DFT results

With r2SCAN shifted to the HSE06 gap, we obtain for Y2Ti4O11 (space group C2/c) a refractive index nearly perpendicular to (100) at a wavelength of 589 nm of 2.15, a refractive index at 589 nm for light polarized along b of 2.22 and an index of refraction at 589 nm for light polarized 6° from the c-axis of 2.23.
With r2SCAN+rVV10 shifted to the HSE06 gap, we obtain for Cs2Np2ZrSe6 (space group C2/m) a refractive index at 589 nm for light polarized along b of 1.76, a refractive index at 589 nm for light polarized along a of 1.99 and a refractive index n for 589 nm light polarised normal to (001) of 2.37.